DFT results

WMoSeTe3 (P3m1, no. 156), sheared by +1.5% between the [11-20] and [1-100] axes
functional: rev-vdW-DF2
avg. NN distance r_NN: 2.669 Å
shortest center-to-vertex distance in the Mo coordination polyhedron: 2.714 Å
distance from molybdenum to the furthest atom in its first coordination sphere: 2.727 Å